First-principles data

We ran PET-MAD-S 1.6 (machine-learned potential) on Zr6RuRh (I4/mmm) and found that its formation energy is -0.4 eV per atom.
When ordered Mo0.5W0.5Ir3Ge4 (R3, #146) is calculated with LDA, the density of states within about 0.4 eV of the Fermi level is 0.488 states/eV per atom.
When FeHf2P2Pd (P-4m2, #115) is calculated with HSE06, the calculated smallest direct gap is 1.838 eV and the hole mass (harmonic mean over directions) is 0.714 m_e.
When Cu2SnTe3 (Cm, #8) (Cm configuration) is calculated with PET-OMat-S (machine-learned potential), the volume is 29 Å³ per atom.
We ran LAK on PtY3Zn2 (P-3m1, #164) and found that its density of states within about 0.2 eV of the Fermi level is 0.539 states/eV per atom.
When Cu6MnO8 (Fm-3m, #225) is calculated with LDA, the density of states within about 0.4 eV of the Fermi level is 0.611 states/eV per atom, the spin polarisation near the Fermi level is -0.35 % and the largest spin moment on one atom is 2.518 μB.
We ran r²SCAN on NbRu3VW (P4mm, #99) and found that its density of states within about 0.2 eV of the Fermi level is 0.861 states/eV per atom.
As measured, unstrained Mn4N (fcc, Pm-3m) has a saturation moment per atom of 0.228 μB. When tetramanganese nitride (Pm-3m, #221) (+1.6% uniaxial strain parallel to [111]) is calculated with mTASK, the magnetic moment is 2.6 μB per atom.
We ran GGA-PBEsol on Ta6PtAl (Pm-3) and found that its Poisson's ratio (Hill average) is 0.299, its longitudinal speed of sound in a polycrystal is 4.714 km/s, its transverse speed of sound in a polycrystal is 2.526 km/s and its elastic Debye temperature is 326.7 K.
We ran HSE06+D3 on C36H30Se6 (P-1, #2) and found that its calculated band gap is 1.9 eV.
When Hg4Se5TeZn2 (P3m1, #156) is calculated with r²SCAN, the volume is 28 Å³ per atom.
When CuS3Ti (P2_1/m, #11) is calculated with r2SCAN+rVV10, the formation energy is -0.9 eV per atom.
We ran GGA-PBEsol on Cd2Fe3Ga (P4/mmm, #123) and found that its density of states within about 0.2 eV of the Fermi level is 0.871 states/eV per atom, its spin polarisation near the Fermi level is -53.78 %, its largest spin moment on one atom is 2.559 μB, its magnetocrystalline anisotropy (positive for an easy axis) is -0.003 meV/atom, its magnetocrystalline anisotropy per volume (positive for an easy axis) is -0.032 MJ/m³ and its orbital moment of the most magnetic element is 0.074 μB.
We ran LDA on Zr2FeN (P63/mmc) (remark: without LO-TO splitting) and found that its highest zone-center phonon is 511 cm⁻¹.
When AlGeTe3 (P-31m, #162) is calculated with r2SCAN+D3(BJ), the formation energy is -0.3 eV per atom.
When Pt5Yb (P6/mmm, #191) (+2.4% uniaxial strain parallel to [0001]) is calculated with AM05 (remark: doubtful: the average over energy may be far from the value at the Fermi level itself, and can even change the other way), the density of states within about 0.2 eV of the Fermi level is 3.700 states/eV per atom.